Calculated properties

amorphous germanium-antimony-sulfur (21 at.% Ge, 29 at.% Sb and 50 at.% S) / r2SCAN with HSE06's shift (remark: a learned potential made the glass; this method failed a lab check: Tauc gap, between like materials) / theoretical Tauc band gap: 1.190 eV
amorphous Ge3SbSe6 / r2SCAN (remark: a learned potential made the glass) / static k value: 15.010
amorphous Sc2O3, F at an interstitial site, ⟨…⟩ over sites / HSE06 (remark: this method missed its lab check; a learned potential made the glass) / vertical charge transition level above the VBM, charge 0 to -1: 2.79 eV / vertical trap depth below the conduction band edge for q = 0 → -1: 2.69 eV
amorphous Zr-La-Ti-O (cation ratio Zr:La:Ti = 54:27:19) / r2SCAN+rVV10 (remark: a learned potential made the glass) / harmonic c_V at 500 K: 0.512 J/(g K) / harmonic c_V at 600 K: 0.527 J/(g K)
amorphous (Si0.69Ge0.31)O2 / r2SCAN+rVV10 (remark: a learned potential made the glass; this method failed its lab check; its conductivities tend to be low) / κ_AF at 600 K: 0.874 W/m-K
amorphous B:H (25 at.% H, density 1.286 g/cm³) / r2SCAN+rVV10 (remark: a learned potential made the glass) / harmonic c_V at 100 K: 0.223 J/(g K) / harmonic c_V at 150 K: 0.463 J/(g K) / harmonic c_V at 200 K: 0.751 J/(g K) / harmonic c_V at 250 K: 1.04 J/(g K) / harmonic c_V at 300 K: 1.31 J/(g K) / harmonic c_V at 400 K: 1.72 J/(g K)
amorphous Al73Si27 oxide / r2SCAN+rVV10 (remark: a learned potential made the glass) / mass density (ρ): 2.919 g/cm3 / E-modulus: 128.480 GPa / mean coordination of the cations: 4.409 / mean nearest-neighbour bond distance: 1.768 Å / energy of formation ΔE_f: -3.121 eV atom⁻¹
amorphous Zr/Zn-doped SnO2 (14 cation % Zr and 6 cation % Zn) / r2SCAN+rVV10 (remark: a learned potential made the glass; this method failed its lab check; its conductivities tend to be low) / κ_AF at 600 K: 0.972 W/m-K
amorphous Zr71Ta19Cu10 / r2SCAN (remark: a learned potential made the glass; some cells are partly ordered; this method failed its lab check) / κ_total(100 K): 2.11 W/m-K / κ_total(150 K): 2.99 W/m-K / κ_total(200 K): 3.85 W/m-K / κ_total(250 K): 4.70 W/m-K / κ_total(400 K): 7.28 W/m-K / κ_total(500 K): 9.03 W/m-K
amorphous iron-yttrium-boron (67 at.% Fe, 18 at.% Y and 15 at.% B) / r2SCAN (remark: a learned potential made the glass; this method failed its lab check) / phonon thermal conductivity at 300 K: 0.61 W/m-K
amorphous Hf59Ti23Zr10Al8 oxide / r2SCAN (remark: a learned potential made the glass) / static k value: 21.083
amorphous Zn-Ga-Sn-O (cation ratio Zn:Ga:Sn = 69:20:11) / r2SCAN with HSE06's shift (remark: a learned potential made the glass) / index of refraction at 633 nm: 2.030
amorphous Hf-La-Si-O (cation ratio Hf:La:Si = 38:33:29) / r2SCAN+rVV10 (remark: a learned potential made the glass) / mass density (ρ): 6.29 g/cm3
amorphous Al50Hf50 oxynitride with 50% N / r2SCAN+rVV10 (remark: a learned potential made the glass) / harmonic c_V at 500 K: 0.416 J/(g K) / harmonic c_V at 600 K: 0.435 J/(g K)
amorphous cobalt-nickel-niobium (63 at.% Co, 23 at.% Ni and 14 at.% Nb) / r2SCAN (remark: a learned potential made the glass; this method failed its lab check) / phonon thermal conductivity at 300 K: 0.94 W/m-K
amorphous As14Ge11Se48Te27 / r2SCAN+rVV10 (remark: a learned potential made the glass; its conductivities tend to be high) / Cahill-Pohl lower limit to the thermal conductivity at 300 K: 0.23 W/m-K / high-temperature k_min from the Cahill model: 0.24 W/m-K / longitudinal wave velocity: 2.07 km/s / transverse acoustic velocity: 1.10 km/s